DFT results

Formula, System, Theory, Remark, Result
5L-MoS2 (AbA BcB CaC AbA BcB), "site order: bottom to top, uppercase = anion", r2SCAN+rVV10, not checked against measurements, mean on-site electrostatic potential of layer 5 with respect to that of layer 4 (layers labeled from the bottom) -62.6 mV; interlayer electron transfer from layer 4 up to layer 5 1.79 ×10¹² cm⁻²
8-layer stack of BN in Ab Bc Ca Ab Bc Ca Ab Bc stacking, "site order: bottom to top, uppercase = anion", r2SCAN+rVV10, not checked against measurements, mean on-site electrostatic potential of layer 5 with respect to that of layer 4 (layers labeled from the bottom) 125.8 mV; interlayer electron transfer from layer 4 up to layer 5 -3.25 ×10¹² cm⁻²; mean on-site electrostatic potential of layer 6 with respect to that of layer 5 (layers labeled from the bottom) 125.2 mV; interlayer electron transfer from layer 5 up to layer 6 -3.24 ×10¹² cm⁻²; mean on-site electrostatic potential of layer 7 with respect to that of layer 6 (layers labeled from the bottom) 122.2 mV; interlayer electron transfer from layer 6 up to layer 7 -3.21 ×10¹² cm⁻²